Computed values

Q: What does r2SCAN+rVV10 give for one Ne atom in Si<sub>36</sub>O<sub>75</sub>H<sub>6</sub> model of amorphous SiO<sub>2</sub> with a 1:6 OH-to-Si ratio (at one cell's bottleneck, in a ring of 13 Si and 13 O atoms, centred 1.86 Å from the nearest atom of the undisturbed glass, closest contact Ne to H 2.26 Å, at the transition state) (remark: the glass is a bond-switching model; the top is approximate, as no saddle converged)?
A: The Bader charge on Ne is -0.03 e, the maximum host-atom displacement is 0.59 Å and the energy cost of deforming the glass is 0.13 eV.

Q: What does r2SCAN+rVV10 give for one Ne atom in organosilicate glass (SiCOH) with one methyl group to each Si (modelled as Si22C22O33H66) (at one cell's bottleneck, centred 1.87 Å from the nearest atom of the undisturbed glass, closest contact Ne to H 2.29 Å, at the transition state) (remark: the glass is a bond-switching model; the gas only turns or shifts at the saddle)?
A: The Bader charge on Ne is -0.03 e, the maximum host-atom displacement is 0.64 Å and the energy cost of deforming the glass is 0.07 eV.

Task: estimate the r2SCAN+rVV10 result for one Ne atom in amorphous SiC:H with a hydrogen content of 42 at.% (simulation cell Si<sub>40</sub>C<sub>44</sub>H<sub>60</sub>) (at one cell's lowest site, centred 2.93 Å from the nearest atom of the undisturbed glass, closest contact Ne to H 2.93 Å, at rest) (remark: the glass is a bond-switching model).
Answer: Bader charge on Ne -0.02 e, maximum host-atom displacement 0.01 Å and energy cost of deforming the glass 0.00 eV

Task: estimate the r2SCAN+rVV10 result for one Ne atom in FSG (SiOF) with 7 at.% F (modeled as Si<sub>36</sub>F<sub>8</sub>O<sub>68</sub>) (at one cell's bottleneck, in a ring of 7 Si and 7 O atoms, centred 2.04 Å from the nearest atom of the undisturbed glass, closest contact Ne to O 2.49 Å, at the transition state) (remark: the glass is a bond-switching model).
Answer: Bader charge on Ne -0.02 e, maximum host-atom displacement 0.46 Å and energy cost of deforming the glass 0.15 eV

Q: What does r2SCAN+rVV10 give for one Ne atom in amorphous SiBCN containing 8 atomic percent hydrogen (modeled as Si<sub>28</sub>B<sub>24</sub>N<sub>54</sub>C<sub>8</sub>H<sub>10</sub>) (at one cell's lowest site, centred 2.47 Å from the nearest atom of the undisturbed glass, closest contact Ne to H 2.49 Å, at rest) (remark: the glass is a bond-switching model)?
A: The Bader charge on Ne is -0.02 e, the maximum host-atom displacement is 0.03 Å and the energy cost of deforming the glass is 0.00 eV.

Q: What does r2SCAN+rVV10 give for one Ne atom in AlN with an amorphous structure (at one cell's lowest site, centred 2.26 Å from the nearest atom of the undisturbed glass, closest contact Ne to N 2.39 Å, at rest) (remark: a learned potential made the glass)?
A: The Bader charge on Ne is -0.09 e, the maximum host-atom displacement is 0.14 Å and the energy cost of deforming the glass is 0.12 eV.

Q: What does r2SCAN+rVV10 give for one Ne atom in a-SiO<sub>2</sub> (normal density, bond-switching model) (at one cell's bottleneck, centred 2.52 Å from the nearest atom of the undisturbed glass, closest contact Ne to O 2.59 Å, at the transition state) (remark: the glass is a bond-switching model)?
A: The Bader charge on Ne is -0.02 e, the maximum host-atom displacement is 0.08 Å and the energy cost of deforming the glass is 0.02 eV.

Q: What does r2SCAN+rVV10 give for one Ne atom in Si<sub>4</sub>O<sub>5</sub>N<sub>2</sub> with an amorphous structure (at one cell's lowest site, centred 2.74 Å from the nearest atom of the undisturbed glass, closest contact Ne to O 2.77 Å, at rest) (remark: a learned potential made the glass)?
A: The Bader charge on Ne is -0.02 e, the maximum host-atom displacement is 0.04 Å and the energy cost of deforming the glass is 0.00 eV.

Q: What does r2SCAN+rVV10 give for one Ne atom in TiO<sub>2</sub> with an amorphous structure (at one cell's lowest site, centred 2.39 Å from the nearest atom of the undisturbed glass, closest contact Ne to O 2.51 Å, at rest) (remark: a learned potential made the glass)?
A: The Bader charge on Ne is -0.04 e, the maximum host-atom displacement is 0.13 Å and the energy cost of deforming the glass is 0.06 eV.

Q: What does r2SCAN+rVV10 give for one Ne atom in amorphous SiOCN containing 11 atomic percent hydrogen (modeled as Si<sub>40</sub>O<sub>40</sub>N<sub>18</sub>C<sub>10</sub>H<sub>14</sub>) (at one cell's bottleneck, in a ring of 8 Si, 1 C, 2 N and 5 O atoms, centred 2.13 Å from the nearest atom of the undisturbed glass, closest contact Ne to H 2.23 Å, at the transition state) (remark: the glass is a bond-switching model)?
A: The Bader charge on Ne is -0.02 e, the maximum host-atom displacement is 0.12 Å and the energy cost of deforming the glass is 0.01 eV.

Task: estimate the r2SCAN+rVV10 result for one Ne atom in Si<sub>2</sub>N<sub>2</sub>O with an amorphous structure (at one cell's lowest site, centred 2.74 Å from the nearest atom of the undisturbed glass, closest contact Ne to O 2.76 Å, at rest) (remark: a learned potential made the glass).
Answer: Bader charge on Ne -0.02 e, maximum host-atom displacement 0.02 Å and energy cost of deforming the glass 0.00 eV

Task: estimate the r2SCAN+rVV10 result for one Ne atom in a-BN (sp²) (at one cell's lowest site, centred 2.86 Å from the nearest atom of the undisturbed glass, closest contact Ne to N 2.90 Å, at rest) (remark: the glass is a bond-switching model).
Answer: Bader charge on Ne -0.03 e, maximum host-atom displacement 0.04 Å and energy cost of deforming the glass 0.00 eV

Task: estimate the r2SCAN+rVV10 result for one Ne atom in porous carbon-doped oxide (SiCOH) with a methyl-to-silicon ratio of 2:3 (Si<sub>27</sub>C<sub>18</sub>O<sub>45</sub>H<sub>54</sub> supercell) (at one cell's bottleneck, centred 2.69 Å from the nearest atom of the undisturbed glass, closest contact Ne to H 2.71 Å, at the transition state) (remark: the glass is a bond-switching model; a lower path may be missing; the top is approximate, as no saddle converged).
Answer: Bader charge on Ne -0.01 e, maximum host-atom displacement 0.06 Å and energy cost of deforming the glass 0.00 eV

Task: estimate the r2SCAN+rVV10 result for one Ne atom in amorphous Si3N4 (at one cell's bottleneck, in a ring of 6 Si and 6 N atoms, centred 1.69 Å from the nearest atom of the undisturbed glass, closest contact Ne to N 2.15 Å, at the transition state) (remark: a learned potential made the glass; bonds of the glass change; the top is approximate, as no saddle converged).
Answer: Bader charge on Ne -0.09 e, maximum host-atom displacement 0.82 Å and energy cost of deforming the glass 2.01 eV

Task: estimate the r2SCAN+rVV10 result for one Ne atom in Al<sub>2</sub>O<sub>3</sub> with an amorphous structure (at one cell's bottleneck, in a ring of 5 Al and 5 O atoms, centred 1.81 Å from the nearest atom of the undisturbed glass, closest contact Ne to Al 2.17 Å, at the transition state) (remark: a learned potential made the glass; bonds of the glass change).
Answer: Bader charge on Ne -0.08 e, maximum host-atom displacement 0.74 Å and energy cost of deforming the glass 1.34 eV

Task: estimate the r2SCAN+rVV10 result for one Ne atom in hydrogen-free silicon oxycarbide glass with 9 atomic percent carbon (simulated as Si<sub>42</sub>C<sub>10</sub>O<sub>64</sub>) (at one cell's bottleneck, in a ring of 10 Si, 1 C and 9 O atoms, centred 2.34 Å from the nearest atom of the undisturbed glass, closest contact Ne to O 2.43 Å, at the transition state) (remark: the glass is a bond-switching model).
Answer: Bader charge on Ne -0.02 e, maximum host-atom displacement 0.10 Å and energy cost of deforming the glass 0.04 eV